Formula & Symmetry & Case & Theory & Remark & Energy per atom referenced to the Cm-ordered phase with 56% unlike pairs [meV atom⁻¹] \\
\hline
MgZnO$_{2}$ (magnesium zinc oxide) & Cm, monoclinic & Cm ordering, 44% unlike pairs & SevenNet-0 (machine-learned potential) & - & -0.755 \\
InGaAs$_{2}$ (indium gallium arsenide) & Cm, monoclinic & Cm ordering, 39% unlike pairs & r²SCAN+rVV10 & doubtful: it includes the strain energy of another functional's geometry & 4.181 \\
GaAlSb2 & Cm & - & PET-MAD-S 1.6 (machine-learned potential) & - & -0.797 \\